compound, system, method, remark, dTS(Ge–O) of the bond formed in the reaction [Å], dTS(Cl–Hf) of the bond formed in the reaction [Å], dTS(Ge–Cl) of the bond cleaved in the reaction [Å], TS imaginary frequency (lower bound) [cm⁻¹]
amorphous HfO₂ surface with an OH density of 6.7 nm⁻², "reaction GeCl4 → GeCl3* + Cl*, 1.19 nm² surface unit cell", r²SCAN+rVV10, one patch of a glass that a learned potential made, 1.85, 2.96, 3.16, 84